Calculated properties

MACE-MPA-0 (machine-learned potential) predicts that Ga$_{2}$AlPAs$_{2}$ (#156) (remark: without LO-TO splitting) has a highest zone-center phonon frequency of 384 cm-1. PET-OMat-S+D3(BJ) (machine-learned potential) gives MgAgScSe$_{3}$ (#8) (remark: without LO-TO splitting) a highest zone-center phonon frequency of 296 cm-1. PBEsol gives UReB3 (P63/mmc) (+0.8% uniaxial strain along [11-20]) (remark: without LO-TO splitting) a highest zone-center phonon frequency of 957 cm-1. PET-OMat-S (machine-learned potential) gives MnCoLi$_{2}$ (#123) (remark: without LO-TO splitting) a highest zone-center phonon frequency of 486 cm-1. PBEsol predicts that V$_{6}$WFe (#38) (remark: without LO-TO splitting) has a highest zone-center phonon frequency of 320 cm-1. HSE12s predicts that BeCo$_{2}$Si (#123) (remark: without LO-TO splitting) has a highest zone-center phonon frequency of 561 cm-1. SevenNet-l3i5 (machine-learned potential) predicts that Mg$_{2}$Y$_{3}$Ga (#164) (remark: without LO-TO splitting) has a highest zone-center phonon frequency of 198 cm-1. BEEF-vdW gives TaW$_{2}$Pt (#225) (remark: without LO-TO splitting) a highest zone-center phonon frequency of 175 cm-1. PBEsol predicts that W$_{5}$Mn (#65) (remark: without LO-TO splitting) has a highest zone-center phonon frequency of 229 cm-1. SevenNet-l3i5+D3(BJ) (machine-learned potential) predicts that Li2Bi2O2SSe (P4mm) (remark: without LO-TO splitting) has a highest zone-center phonon frequency of 509 cm-1. CAM-B3LYP gives CaLu$_{2}$O$_{4}$ (#227) (remark: without LO-TO splitting) a highest zone-center phonon frequency of 596 cm-1. r2SCAN gives Mg$_{3}$STe$_{2}$ (#44) (remark: without LO-TO splitting) a highest zone-center phonon frequency of 328 cm-1. rVV10 predicts that CCl3F3Si (C2/m) (at 1 GPa) (remark: without LO-TO splitting) has a highest zone-center phonon frequency of 1136 cm-1. rVV10 gives C3H3BrN2O3 (P21/m) (remark: without LO-TO splitting) a highest zone-center phonon frequency of 3113 cm-1. HISS predicts that Rb$_{4}$IrS$_{4}$ (#12) (remark: not the ground state; without LO-TO splitting) has a highest zone-center phonon frequency of 400 cm-1. r2SCAN predicts that Sn3As4 (P-43m) (remark: without LO-TO splitting) has a highest zone-center phonon frequency of 224 cm-1.